DFT results

(NH₄)₂C₂O₄·H₂O (#18)
functional: r²SCAN+rVV10
average electron effective mass: 2.00 m_e

K2Al2H2O3 (C2/m)
functional: r2SCAN
average electron effective mass: 1.30 m_e

SrAg₂SnF₈ (#10)
functional: r2SCAN
average electron effective mass: 0.56 m_e

C₁₂H₉ClMnN₈ (#2)
functional: r²SCAN+rVV10
average electron effective mass: 18.00 m_e

C₁₀H₂₆IKN₂O₆ (#2)
functional: r²SCAN+rVV10
average electron effective mass: 3.90 m_e

lead(II) selenide (#186)
functional: HSE06+SOC
average electron effective mass: 0.18 m_e
experiment: PbSe (Fm-3m): electron mass = 0.07 m_e (300 K)

Ba2AmZrO6 (P4/mmm)
functional: r2SCAN
average electron effective mass: 2.10 m_e

EuMgF4 (Cmcm)
functional: r2SCAN
average electron effective mass: 0.57 m_e

Li₂EuGeO₄ (#121)
functional: r2SCAN
average electron effective mass: 0.62 m_e

DyMn₂O₅ (#55)
functional: r²SCAN+U
average electron effective mass: 4.60 m_e

OsBr₅ (#2)
functional: r²SCAN+rVV10
average electron effective mass: 6.50 m_e

Mg(H2SO4)2(HSO4)2 (P21/c)
functional: r²SCAN+rVV10
average electron effective mass: 0.55 m_e